Relaxed structures from a DFT study of Cu on Si's site at the C core of the basal 90° Shockley partial in SiC (P63mc)

They can include metastable forms and reference structures, such as a clean host or a free molecule. Learned potentials proposed many of the starting structures, and made any amorphous part.

The defect in the dipole's cell (C448CuSi447, charge -2, net moment 1 μB), relaxed in r2SCAN:
896
Lattice="19.5304 -20.1947 -1.4829 17.7455 20.1947 1.5496 0 0 12.3107" pbc="T T T"
C 7.013 -2.973 -0.096
Si 5.317 -2.255 -0.092
C 19.103 -17.971 -0.032
Si 20.91 -17.351 -0.032
C 20.985 -15.452 -0.008
C 15.69 -15.426 -0.014
Si 17.466 -14.804 -0.007
Si 22.784 -14.83 -0.002
C 17.5 -12.909 0.014
C 22.816 -12.918 0.025
Si 15.738 -12.278 0.014
Si 21.045 -12.289 0.022
Si 26.388 -12.311 0.047
C 10.428 -10.419 0.023
C 15.736 -10.399 0.033
C 21.052 -10.39 0.041
Si 13.962 -9.78 0.033
Si 19.273 -9.761 0.041
C 8.647 -7.956 0.005
Si 10.418 -7.355 0.035
C 31.812 -5.314 0.028
Si 6.938 -4.836 -0.038
Si 28.179 -4.573 0.037
C 33.734 -2.811 -0.006
C 28.168 -2.599 0.002
Si 31.969 -2.149 -0.022
C 26.399 -10.388 0.053
Si 24.619 -9.745 0.05
C 13.941 -7.904 0.051
C 19.25 -7.864 0.06
C 24.615 -7.826 0.065
C 29.973 -7.819 0.052
Si 15.694 -7.259 0.059
Si 21.021 -7.231 0.066
Si 26.399 -7.175 0.067
C 10.411 -5.514 0.057
C 15.644 -5.377 0.083
C 20.967 -5.338 0.087
C 26.382 -5.253 0.081
Si 12.132 -4.816 0.08
Si 17.389 -4.727 0.089
Si 22.736 -4.692 0.095
C 12.081 -2.935 0.126
C 17.277 -2.836 0.113
C 22.62 -2.798 0.125
Si 10.308 -2.405 0.145
Si 15.477 -2.218 0.12
Si 20.791 -2.187 0.118
Si 26.224 -2.075 0.133
C 15.254 -0.334 0.148
C 20.576 -0.304 0.138
Si 18.766 0.322 0.127
Si 13.412 0.275 0.186
Si 24.046 0.369 0.195
C 25.84 -0.22 0.301
C 9.84 -0.581 0.436
C 8.328 -0.572 1.127
C 29.62 -0.194 1.303
Si 7.881 -2.381 1.433
C 2.9 -0.321 1.438
Si 4.75 0.277 1.365
Si 31.412 0.386 1.426
C 4.944 2.185 1.436
Si 6.802 2.787 1.417
Si 18.249 -17.335 1.509
C 23.657 -15.466 1.536
C 18.329 -15.442 1.529
Si 14.835 -14.778 1.529
Si 20.115 -14.815 1.534
C 14.857 -12.896 1.55
Si 7.765 -7.347 1.537
C 7.777 -5.499 1.519
C 4.426 -2.9 1.462
C 30.998 -2.757 1.53
Si 2.715 -2.213 1.459
Si 34.671 -2.185 1.527
Si 29.209 -2.05 1.501
C 34.877 -0.292 1.491
Si 36.686 0.33 1.504
C 31.586 2.274 1.499
Si 33.363 2.88 1.513
Si 28.166 3.02 1.525
C 6.814 4.713 1.511
C 28.179 4.867 1.541
Si 29.949 5.45 1.539
Si 10.429 10.442 1.544
C 15.799 12.309 1.531
C 21.1 12.279 1.535
Si 17.585 12.932 1.529
Si 22.873 12.89 1.536
Si 12.242 12.977 1.529
C 17.643 14.822 1.507
C 22.909 14.759 1.513
Si 14.1 15.486 1.504
Si 19.438 15.452 1.503
C 19.552 17.345 1.474
Si 17.815 17.995 1.473
C 20.152 -12.913 1.557
C 25.485 -12.928 1.583
Si 13.092 -12.273 1.551
Si 18.385 -12.285 1.557
Si 23.713 -12.292 1.57
C 13.088 -10.409 1.567
C 18.388 -10.395 1.576
C 23.723 -10.383 1.585
Si 11.312 -9.806 1.565
Si 16.613 -9.766 1.576
Si 21.942 -9.754 1.584
Si 27.291 -9.743 1.595
C 11.301 -7.948 1.575
C 16.588 -7.877 1.595
C 21.927 -7.848 1.602
C 27.296 -7.813 1.602
Si 13.051 -7.297 1.59
Si 18.351 -7.243 1.602
Si 23.706 -7.208 1.607
Si 29.08 -7.168 1.59
C 13.018 -5.426 1.615
C 18.295 -5.356 1.624
C 23.664 -5.308 1.628
C 29.092 -5.232 1.578
Si 9.539 -4.917 1.597
Si 14.748 -4.751 1.625
Si 20.052 -4.714 1.63
Si 30.924 -4.658 1.564
Si 25.444 -4.644 1.631
C 10.507 2.094 1.639
C 15.937 2.202 1.646
C 21.248 2.229 1.645
C 26.43 2.389 1.638
Si 12.291 2.766 1.64
Si 17.696 2.836 1.638
Si 22.985 2.876 1.645
C 12.239 4.677 1.602
C 17.614 4.725 1.61
C 22.921 4.759 1.61
Si 8.626 5.297 1.556
Si 14.016 5.33 1.602
Si 19.377 5.364 1.607
Si 24.663 5.43 1.596
C 8.637 7.236 1.556
C 13.993 7.241 1.578
C 19.339 7.256 1.583
C 24.643 7.298 1.578
C 29.954 7.318 1.559
Si 12.205 7.869 1.569
Si 17.557 7.878 1.578
Si 22.868 7.894 1.579
Si 28.18 7.921 1.562
C 12.208 9.785 1.552
C 17.55 9.769 1.557
C 22.856 9.762 1.563
Si 15.776 10.407 1.551
Si 21.089 10.397 1.557
Si 26.396 10.381 1.566
C 9.556 -3.096 1.659
C 14.65 -2.86 1.657
C 19.934 -2.821 1.654
C 25.35 -2.744 1.669
Si 12.858 -2.257 1.671
Si 18.123 -2.201 1.653
Si 23.485 -2.156 1.669
C 12.566 -0.378 1.749
C 17.92 -0.317 1.667
C 23.218 -0.279 1.72
Si 16.101 0.308 1.676
Si 21.417 0.338 1.681
Si 10.669 0.188 1.865
Si 26.623 0.544 1.883
Si 7.49 0.216 2.683
Si 28.832 0.548 2.807
C 5.61 -0.363 2.885
C 19.102 -17.97 3.047
Si 20.907 -17.348 3.047
Si 6.934 -4.85 3.044
C 7.008 -2.987 2.993
Si 5.333 -2.253 2.973
C 32.235 -0.262 2.979
Si 2.064 0.319 2.97
Si 34.037 0.348 3.024
C 7.683 2.118 2.965
C 2.24 2.214 2.989
C 34.205 2.239 3.05
C 29.008 2.394 3.042
Si 4.067 2.822 2.973
Si 30.768 2.942 3.045
Si 5.932 5.345 3.037
C 14.975 14.841 3.047
C 20.285 14.799 3.048
Si 22.069 15.418 3.047
Si 16.78 15.466 3.042
C 16.893 17.362 3.018
C 20.984 -15.45 3.071
C 15.689 -15.426 3.064
Si 17.466 -14.804 3.071
Si 22.781 -14.83 3.076
C 17.499 -12.909 3.092
C 22.814 -12.919 3.103
Si 15.737 -12.277 3.092
Si 21.044 -12.288 3.1
Si 26.388 -12.31 3.125
C 10.428 -10.419 3.101
C 15.736 -10.398 3.11
C 21.052 -10.39 3.119
C 26.4 -10.388 3.131
Si 13.962 -9.779 3.11
Si 19.273 -9.761 3.119
Si 24.619 -9.746 3.128
C 8.647 -7.955 3.083
C 13.941 -7.903 3.127
C 19.25 -7.864 3.138
C 24.615 -7.827 3.143
C 29.973 -7.82 3.13
Si 10.418 -7.355 3.114
Si 15.694 -7.259 3.136
Si 21.021 -7.231 3.144
Si 26.399 -7.175 3.145
C 10.412 -5.512 3.137
C 31.812 -5.314 3.106
Si 28.179 -4.573 3.115
C 33.734 -2.811 3.072
C 28.168 -2.599 3.08
Si 31.968 -2.149 3.056
Si 9.536 2.691 3.127
C 9.528 4.635 3.115
C 14.936 4.71 3.147
C 25.545 4.83 3.136
C 30.812 4.815 3.073
Si 11.316 5.296 3.129
Si 16.706 5.351 3.144
Si 22.029 5.381 3.145
Si 27.3 5.465 3.091
C 11.311 7.226 3.109
C 16.671 7.251 3.121
C 21.996 7.265 3.122
C 27.295 7.324 3.1
Si 9.53 7.869 3.094
Si 14.883 7.872 3.114
Si 20.219 7.882 3.119
Si 25.519 7.912 3.113
C 9.538 9.797 3.084
C 14.882 9.773 3.094
C 20.207 9.764 3.099
C 25.511 9.769 3.106
Si 13.105 10.419 3.088
Si 18.437 10.402 3.093
Si 23.737 10.386 3.099
C 13.126 12.332 3.071
C 18.456 12.296 3.071
C 23.739 12.254 3.08
Si 14.92 12.945 3.067
Si 20.234 12.917 3.07
C 15.644 -5.377 3.16
C 20.968 -5.338 3.165
C 26.382 -5.253 3.159
Si 12.134 -4.817 3.157
Si 17.389 -4.727 3.166
Si 22.736 -4.692 3.173
C 12.083 -2.935 3.203
C 17.277 -2.836 3.19
C 22.62 -2.798 3.203
Si 10.314 -2.403 3.218
Si 15.477 -2.218 3.196
Si 20.791 -2.187 3.196
Si 26.224 -2.074 3.21
C 15.253 -0.334 3.222
C 20.576 -0.304 3.215
Si 18.767 0.322 3.203
C 13.244 2.172 3.192
C 18.605 2.214 3.181
C 23.866 2.259 3.19
Si 15.013 2.816 3.179
Si 20.354 2.85 3.179
Si 25.569 2.97 3.175
C 20.275 4.736 3.15
Si 13.415 0.277 3.261
Si 24.046 0.369 3.273
C 25.84 -0.22 3.379
C 9.896 -0.57 3.509
C 8.304 -0.547 4.142
C 29.62 -0.194 4.381
Si 4.765 0.29 4.444
C 4.437 -2.878 4.531
Si 7.888 -2.379 4.511
Si 2.716 -2.213 4.533
C 2.926 -0.319 4.497
Si 31.411 0.386 4.503
C 4.938 2.186 4.512
Si 6.782 2.769 4.507
C 17.993 19.891 4.532
Si 18.249 -17.334 4.587
C 23.658 -15.47 4.613
C 18.328 -15.441 4.607
Si 14.834 -14.778 4.606
Si 20.114 -14.815 4.613
C 14.857 -12.896 4.628
C 20.151 -12.913 4.635
Si 13.092 -12.273 4.628
Si 18.385 -12.285 4.635
Si 23.714 -12.296 4.647
C 13.088 -10.408 4.645
Si 11.312 -9.806 4.643
Si 7.767 -7.346 4.616
C 7.779 -5.496 4.599
Si 30.924 -4.658 4.642
C 30.997 -2.757 4.608
Si 34.67 -2.185 4.605
Si 29.208 -2.05 4.578
C 34.874 -0.292 4.571
Si 36.682 0.332 4.584
C 31.586 2.274 4.576
Si 33.362 2.881 4.59
Si 28.166 3.02 4.603
C 6.818 4.686 4.573
C 28.179 4.867 4.619
Si 8.625 5.287 4.636
Si 29.949 5.45 4.617
C 8.636 7.227 4.632
C 29.954 7.318 4.637
Si 12.202 7.864 4.646
Si 28.179 7.921 4.64
C 12.207 9.781 4.629
C 17.55 9.769 4.635
C 22.856 9.763 4.641
Si 10.429 10.441 4.622
Si 15.776 10.407 4.629
Si 21.088 10.396 4.635
Si 26.396 10.381 4.643
C 15.799 12.309 4.609
C 21.099 12.279 4.613
Si 17.585 12.932 4.606
Si 22.872 12.886 4.615
Si 12.242 12.977 4.607
C 17.643 14.822 4.586
C 22.908 14.754 4.593
Si 14.1 15.486 4.582
Si 19.437 15.452 4.581
C 19.548 17.345 4.554
Si 17.811 17.996 4.553
C 25.488 -12.938 4.655
C 18.388 -10.395 4.653
C 23.725 -10.386 4.663
Si 16.613 -9.766 4.653
Si 21.943 -9.755 4.662
Si 27.292 -9.743 4.673
C 11.302 -7.948 4.653
C 16.588 -7.877 4.672
C 21.927 -7.849 4.68
C 27.296 -7.813 4.68
Si 13.052 -7.297 4.668
Si 18.351 -7.243 4.679
Si 23.706 -7.209 4.685
Si 29.08 -7.168 4.668
C 13.019 -5.427 4.692
C 18.295 -5.356 4.701
C 23.664 -5.308 4.705
C 29.092 -5.232 4.655
Si 9.54 -4.911 4.675
Si 14.749 -4.752 4.703
Si 20.052 -4.714 4.708
Si 25.444 -4.644 4.709
C 9.557 -3.084 4.734
C 14.653 -2.861 4.733
C 19.934 -2.821 4.731
C 25.35 -2.744 4.746
Si 18.124 -2.202 4.729
Si 23.485 -2.156 4.746
C 17.921 -0.317 4.743
C 10.51 2.088 4.717
C 15.938 2.201 4.723
C 21.248 2.228 4.723
C 26.43 2.389 4.716
Si 12.297 2.766 4.718
Si 17.697 2.836 4.715
Si 22.985 2.876 4.723
C 12.237 4.674 4.679
C 17.615 4.725 4.688
C 22.921 4.759 4.688
Si 14.017 5.329 4.679
Si 19.377 5.364 4.685
Si 24.663 5.43 4.674
C 13.992 7.24 4.656
C 19.339 7.256 4.661
C 24.643 7.298 4.655
Si 17.557 7.878 4.656
Si 22.868 7.894 4.657
Si 12.864 -2.26 4.75
C 12.581 -0.378 4.828
C 23.218 -0.279 4.798
Si 16.103 0.308 4.752
Si 21.416 0.338 4.758
Si 10.7 0.184 4.949
Si 26.623 0.544 4.961
Si 7.494 0.214 5.799
Si 28.832 0.548 5.885
C 5.618 -0.357 5.961
Si 2.081 0.319 6.045
C 7.683 2.116 6.039
C 19.104 -17.97 6.123
Si 20.91 -17.349 6.127
C 20.985 -15.451 6.148
C 15.689 -15.425 6.142
Si 17.465 -14.803 6.149
Si 6.938 -4.841 6.125
C 7.018 -2.973 6.074
C 33.733 -2.811 6.15
Si 5.339 -2.25 6.057
Si 31.967 -2.149 6.134
C 32.234 -0.262 6.056
Si 34.035 0.349 6.102
C 2.242 2.213 6.065
C 34.205 2.239 6.128
C 29.008 2.394 6.12
Si 4.064 2.821 6.061
Si 30.768 2.942 6.123
Si 5.934 5.333 6.114
C 13.126 12.331 6.148
C 18.457 12.298 6.149
Si 14.92 12.945 6.144
Si 20.236 12.919 6.148
C 14.975 14.841 6.124
C 20.289 14.804 6.125
Si 22.074 15.425 6.121
Si 16.78 15.466 6.121
C 16.891 17.362 6.097
Si 22.783 -14.832 6.157
C 17.499 -12.909 6.17
C 22.815 -12.921 6.18
Si 15.738 -12.277 6.17
Si 21.044 -12.289 6.178
Si 26.388 -12.312 6.202
C 10.428 -10.419 6.179
C 15.736 -10.399 6.188
C 21.052 -10.391 6.196
C 26.4 -10.39 6.207
Si 13.963 -9.78 6.187
Si 19.273 -9.761 6.196
Si 24.62 -9.747 6.206
C 8.648 -7.954 6.161
C 13.942 -7.904 6.204
C 19.25 -7.864 6.215
C 24.615 -7.827 6.221
C 29.973 -7.82 6.207
Si 10.418 -7.353 6.191
Si 15.695 -7.259 6.214
Si 21.021 -7.231 6.222
Si 26.399 -7.175 6.222
C 10.412 -5.508 6.213
C 15.646 -5.378 6.237
C 20.967 -5.339 6.242
C 26.382 -5.253 6.237
C 31.811 -5.315 6.183
Si 12.137 -4.818 6.236
Si 17.391 -4.728 6.243
Si 28.179 -4.573 6.192
C 28.168 -2.599 6.157
Si 9.543 2.687 6.213
C 9.528 4.63 6.194
C 14.935 4.71 6.224
C 20.275 4.736 6.228
C 25.545 4.83 6.214
C 30.812 4.815 6.15
Si 11.317 5.294 6.209
Si 16.706 5.351 6.221
Si 22.029 5.381 6.223
Si 27.3 5.465 6.169
C 11.31 7.223 6.187
C 16.671 7.251 6.198
C 21.995 7.265 6.2
C 27.295 7.324 6.177
Si 9.529 7.866 6.172
Si 14.883 7.871 6.192
Si 20.219 7.883 6.197
Si 25.519 7.912 6.19
C 9.537 9.794 6.161
C 14.882 9.773 6.171
C 20.207 9.765 6.177
C 25.511 9.77 6.184
Si 13.104 10.417 6.165
Si 18.438 10.403 6.171
Si 23.738 10.386 6.177
C 23.74 12.255 6.159
Si 22.736 -4.692 6.25
C 12.088 -2.938 6.279
C 17.28 -2.837 6.266
C 22.62 -2.799 6.28
Si 10.32 -2.402 6.299
Si 15.481 -2.22 6.274
Si 20.791 -2.187 6.274
Si 26.224 -2.075 6.288
C 15.262 -0.335 6.299
C 20.576 -0.304 6.293
Si 13.43 0.275 6.341
Si 18.766 0.321 6.282
C 13.246 2.17 6.27
C 18.604 2.214 6.259
C 23.866 2.259 6.268
Si 15.014 2.815 6.257
Si 20.354 2.85 6.257
Si 25.569 2.97 6.253
Si 24.045 0.369 6.351
C 25.84 -0.22 6.457
C 9.916 -0.569 6.569
C 8.331 -0.544 7.207
C 29.619 -0.194 7.459
Si 4.777 0.289 7.541
C 4.439 -2.876 7.608
Si 7.897 -2.364 7.61
Si 2.719 -2.213 7.612
C 2.935 -0.319 7.575
C 34.876 -0.291 7.645
Si 31.411 0.386 7.581
C 4.942 2.184 7.592
Si 6.785 2.769 7.6
C 6.819 4.686 7.648
C 19.553 17.348 7.63
Si 17.813 17.996 7.629
C 18.005 19.891 7.604
Si 18.25 -17.335 7.665
C 23.66 -15.472 7.691
C 18.329 -15.442 7.684
Si 14.834 -14.778 7.684
Si 20.116 -14.816 7.691
C 14.857 -12.896 7.705
C 20.152 -12.914 7.712
C 25.487 -12.935 7.73
Si 13.092 -12.272 7.706
Si 18.385 -12.285 7.712
Si 23.715 -12.295 7.724
C 13.088 -10.408 7.722
C 18.388 -10.395 7.731
C 23.724 -10.385 7.74
Si 11.312 -9.806 7.72
Si 16.613 -9.766 7.731
Si 21.943 -9.755 7.74
C 11.302 -7.948 7.73
Si 7.767 -7.344 7.694
Si 13.053 -7.299 7.744
Si 29.079 -7.168 7.745
C 7.78 -5.495 7.677
C 29.091 -5.232 7.733
Si 30.924 -4.658 7.719
C 30.997 -2.757 7.686
Si 34.671 -2.185 7.682
Si 29.208 -2.05 7.656
Si 36.685 0.332 7.659
C 31.586 2.275 7.654
Si 33.362 2.881 7.668
Si 28.166 3.02 7.681
C 28.179 4.867 7.696
Si 8.626 5.286 7.717
Si 29.949 5.45 7.694
C 8.636 7.226 7.71
C 13.992 7.24 7.733
C 19.339 7.256 7.739
C 24.643 7.298 7.733
C 29.954 7.318 7.714
Si 12.202 7.864 7.725
Si 17.557 7.878 7.734
Si 22.868 7.894 7.735
Si 28.179 7.921 7.718
C 12.207 9.781 7.706
C 17.55 9.77 7.713
C 22.856 9.763 7.719
Si 10.429 10.441 7.699
Si 15.776 10.407 7.707
Si 21.089 10.397 7.712
Si 26.397 10.382 7.721
C 15.8 12.31 7.686
C 21.1 12.281 7.691
Si 17.586 12.932 7.684
Si 22.874 12.891 7.692
Si 12.242 12.976 7.684
C 17.644 14.823 7.663
C 22.91 14.763 7.669
Si 14.1 15.486 7.66
Si 19.439 15.453 7.659
Si 27.291 -9.744 7.75
C 16.588 -7.877 7.75
C 21.927 -7.849 7.757
C 27.296 -7.813 7.757
Si 18.351 -7.243 7.757
Si 23.706 -7.209 7.763
C 13.022 -5.432 7.768
C 18.295 -5.356 7.779
C 23.664 -5.308 7.783
Si 9.54 -4.909 7.754
Si 14.751 -4.754 7.78
Si 20.052 -4.714 7.786
Si 25.444 -4.644 7.787
C 9.563 -3.083 7.813
C 14.66 -2.864 7.809
C 19.934 -2.821 7.809
C 25.35 -2.744 7.824
Si 12.872 -2.265 7.829
Si 18.123 -2.202 7.808
Si 23.485 -2.156 7.824
C 17.921 -0.317 7.822
Si 16.102 0.306 7.833
Si 21.416 0.337 7.836
C 10.512 2.081 7.796
C 15.937 2.2 7.802
C 21.248 2.228 7.801
C 26.43 2.389 7.794
Si 12.295 2.764 7.798
Si 17.696 2.835 7.793
Si 22.985 2.876 7.8
C 12.237 4.673 7.757
C 17.614 4.725 7.765
C 22.921 4.759 7.766
Si 14.016 5.328 7.757
Si 19.377 5.363 7.762
Si 24.663 5.43 7.752
C 12.598 -0.384 7.9
C 23.218 -0.279 7.876
Si 10.727 0.166 8.02
Si 26.623 0.544 8.039
Si 7.525 0.216 8.913
Si 28.832 0.548 8.963
Si 5.343 -2.254 9.142
C 5.636 -0.363 9.051
C 32.235 -0.262 9.134
Si 2.079 0.318 9.122
C 7.688 2.122 9.118
C 2.245 2.212 9.142
C 19.104 -17.971 9.201
Si 20.911 -17.352 9.204
C 20.986 -15.452 9.226
C 15.689 -15.426 9.219
Si 17.466 -14.804 9.226
Si 22.785 -14.832 9.234
C 17.5 -12.909 9.247
Si 15.738 -12.277 9.248
C 8.648 -7.955 9.238
Si 6.935 -4.841 9.204
C 7.01 -2.984 9.153
C 33.734 -2.811 9.227
C 28.168 -2.599 9.235
Si 31.968 -2.149 9.211
Si 34.037 0.348 9.179
C 34.205 2.239 9.205
C 29.008 2.394 9.198
Si 4.074 2.815 9.151
Si 30.768 2.943 9.201
C 30.812 4.815 9.228
Si 5.936 5.334 9.195
Si 27.3 5.465 9.246
C 9.538 9.795 9.238
C 14.882 9.773 9.248
Si 13.105 10.419 9.242
Si 18.438 10.403 9.248
C 13.127 12.332 9.225
C 18.458 12.298 9.226
C 23.74 12.255 9.235
Si 14.921 12.945 9.222
Si 20.236 12.92 9.226
C 14.975 14.841 9.202
C 20.29 14.805 9.202
Si 22.076 15.426 9.201
Si 16.78 15.466 9.198
C 16.893 17.362 9.172
C 22.816 -12.92 9.257
Si 21.045 -12.289 9.255
Si 26.389 -12.313 9.279
C 10.428 -10.419 9.256
C 15.736 -10.399 9.266
C 21.052 -10.39 9.274
C 26.399 -10.389 9.285
Si 13.962 -9.78 9.265
Si 19.273 -9.761 9.274
Si 24.62 -9.746 9.283
C 13.941 -7.904 9.283
C 19.25 -7.864 9.293
C 24.615 -7.826 9.298
C 29.973 -7.82 9.285
Si 10.418 -7.353 9.269
Si 15.694 -7.259 9.292
Si 21.021 -7.231 9.299
Si 26.399 -7.175 9.3
C 10.414 -5.51 9.29
C 15.645 -5.378 9.316
C 20.967 -5.338 9.32
C 26.382 -5.253 9.314
C 31.812 -5.314 9.261
Si 12.143 -4.824 9.313
Si 17.39 -4.728 9.322
Si 22.736 -4.692 9.328
Si 28.179 -4.573 9.27
C 17.278 -2.837 9.346
C 13.242 2.168 9.349
C 18.604 2.214 9.337
C 23.866 2.259 9.346
Si 9.536 2.686 9.292
Si 15.01 2.813 9.336
Si 20.354 2.85 9.334
Si 25.569 2.97 9.331
C 9.528 4.632 9.271
C 14.935 4.709 9.302
C 20.275 4.736 9.306
C 25.545 4.83 9.291
Si 11.315 5.294 9.288
Si 16.705 5.351 9.299
Si 22.029 5.381 9.301
C 11.311 7.225 9.265
C 16.671 7.251 9.275
C 21.995 7.265 9.277
C 27.295 7.324 9.255
Si 9.529 7.867 9.25
Si 14.883 7.871 9.269
Si 20.219 7.882 9.274
Si 25.519 7.912 9.268
C 20.207 9.765 9.254
C 25.511 9.77 9.261
Si 23.738 10.386 9.254
C 12.107 -2.955 9.355
C 22.62 -2.799 9.358
Si 10.346 -2.416 9.375
Si 15.478 -2.22 9.354
Si 20.791 -2.187 9.352
Si 26.224 -2.075 9.366
C 15.256 -0.336 9.381
C 20.576 -0.304 9.371
Si 13.416 0.272 9.429
Si 18.766 0.321 9.36
Si 24.045 0.369 9.428
C 25.84 -0.22 9.534
C 9.98 -0.601 9.604
C 8.461 -0.624 10.152
C 29.62 -0.194 10.537
C 2.921 -0.322 10.643
Si 4.795 0.274 10.645
Si 18.25 -17.336 10.742
C 4.431 -2.895 10.679
Si 7.914 -2.312 10.664
Si 2.72 -2.212 10.687
Si 29.209 -2.05 10.734
C 34.878 -0.292 10.723
Si 36.687 0.331 10.736
Si 31.412 0.386 10.659
C 4.951 2.179 10.678
C 31.586 2.274 10.732
Si 6.816 2.745 10.716
Si 33.363 2.88 10.746
C 6.817 4.696 10.721
C 17.643 14.823 10.74
C 22.909 14.754 10.745
Si 14.1 15.486 10.737
Si 19.438 15.453 10.736
C 19.551 17.346 10.705
Si 17.814 17.996 10.705
C 18.002 19.891 10.677
C 23.66 -15.469 10.768
C 18.329 -15.442 10.762
Si 14.835 -14.778 10.762
Si 20.116 -14.816 10.767
C 14.857 -12.896 10.783
C 20.152 -12.914 10.79
C 25.488 -12.933 10.811
Si 13.092 -12.273 10.784
Si 18.386 -12.285 10.79
Si 23.715 -12.295 10.802
C 13.088 -10.408 10.8
C 18.388 -10.395 10.809
C 23.724 -10.384 10.818
Si 11.312 -9.807 10.798
Si 16.613 -9.766 10.809
Si 21.943 -9.755 10.817
Si 27.291 -9.744 10.828
C 11.302 -7.949 10.808
C 16.588 -7.877 10.828
C 21.927 -7.849 10.835
C 27.296 -7.813 10.835
Si 7.767 -7.345 10.771
Si 13.052 -7.299 10.825
Si 18.35 -7.243 10.835
Si 23.706 -7.208 10.84
Si 29.079 -7.168 10.823
C 7.781 -5.499 10.753
C 29.092 -5.232 10.81
Si 9.539 -4.907 10.83
Si 30.924 -4.658 10.797
C 30.997 -2.757 10.763
Si 34.672 -2.185 10.759
Si 28.166 3.02 10.759
C 12.237 4.674 10.835
C 17.614 4.725 10.843
C 22.921 4.759 10.844
C 28.179 4.867 10.774
Si 8.625 5.289 10.797
Si 14.015 5.328 10.834
Si 19.376 5.363 10.84
Si 24.663 5.43 10.829
Si 29.949 5.45 10.772
C 8.638 7.232 10.787
C 13.993 7.24 10.81
C 19.339 7.256 10.816
C 24.643 7.298 10.811
C 29.954 7.318 10.792
Si 12.205 7.868 10.801
Si 17.557 7.878 10.811
Si 22.868 7.894 10.812
Si 28.18 7.921 10.795
C 12.208 9.785 10.782
C 17.55 9.769 10.79
C 22.856 9.763 10.796
Si 10.429 10.442 10.777
Si 15.776 10.407 10.784
Si 21.089 10.396 10.79
Si 26.397 10.381 10.799
C 15.799 12.309 10.764
C 21.099 12.279 10.768
Si 17.585 12.932 10.762
Si 22.873 12.888 10.769
Si 12.242 12.977 10.762
C 13.02 -5.431 10.851
C 18.294 -5.356 10.857
C 23.664 -5.308 10.861
Si 14.749 -4.752 10.86
Si 20.052 -4.714 10.864
Si 25.444 -4.644 10.864
C 9.569 -3.089 10.887
C 14.653 -2.862 10.891
C 19.934 -2.821 10.887
C 25.35 -2.744 10.902
Si 12.862 -2.257 10.908
Si 18.122 -2.202 10.887
Si 23.485 -2.156 10.902
C 17.92 -0.317 10.9
Si 16.1 0.306 10.911
Si 21.416 0.338 10.914
C 10.495 2.091 10.875
C 15.936 2.201 10.879
C 21.248 2.228 10.878
C 26.43 2.389 10.872
Si 12.285 2.76 10.875
Si 17.695 2.835 10.871
Si 22.985 2.876 10.878
C 12.571 -0.38 10.991
C 23.218 -0.279 10.953
Si 10.632 0.186 11.099
Si 26.623 0.544 11.116
Cu 7.432 0.258 11.898
Si 28.832 0.548 12.04
C 5.489 -0.43 12.167
C 32.236 -0.263 12.211
Si 2.082 0.312 12.199
C 2.244 2.209 12.22
C 7.729 2.265 12.235
Si 4.073 2.815 12.217
C 16.893 17.362 12.25
Si 34.038 0.348 12.257
C 34.206 2.239 12.282
C 29.008 2.394 12.276
Si 30.768 2.942 12.278
C 30.812 4.815 12.306
Si 5.939 5.334 12.268
Si 27.3 5.465 12.324
C 11.319 7.237 12.342
C 27.295 7.324 12.333
Si 9.532 7.869 12.327
Si 14.883 7.871 12.347
Si 25.519 7.912 12.345
C 9.538 9.797 12.316
C 14.882 9.773 12.326
C 20.207 9.764 12.332
C 25.511 9.769 12.339
Si 13.104 10.419 12.32
Si 18.438 10.403 12.326
Si 23.738 10.386 12.332
C 13.126 12.332 12.303
C 18.456 12.296 12.304
C 23.739 12.255 12.313
Si 14.92 12.945 12.299
Si 20.235 12.918 12.303
C 14.975 14.841 12.279
C 20.287 14.8 12.28
Si 22.072 15.42 12.274
Si 16.781 15.466 12.275
C 13.241 2.171 12.426
C 18.604 2.214 12.414
C 23.866 2.259 12.423
Si 9.514 2.721 12.364
Si 15.009 2.815 12.412
Si 20.354 2.85 12.412
Si 25.569 2.97 12.408
C 9.551 4.668 12.351
C 14.935 4.71 12.38
C 20.275 4.736 12.383
C 25.545 4.83 12.369
Si 11.322 5.311 12.364
Si 16.705 5.351 12.376
Si 22.029 5.381 12.378
C 16.671 7.251 12.353
C 21.995 7.265 12.355
Si 20.219 7.882 12.352
C 18.002 19.89 13.757
